Simulation summary

* F₁₂K₄Mg₃Mn in Im3̄m: r2SCAN+U average QTAIM charge of K 0.89 e, average QTAIM charge of Mg 1.79 e, average QTAIM charge of Mn 1.64 e, average QTAIM charge of F -0.88 e
* CsTcF5 in Pmc21: DFT-r2SCAN average QTAIM charge of Cs 0.96 e, average QTAIM charge of Tc 2.40 e, average QTAIM charge of F -0.67 e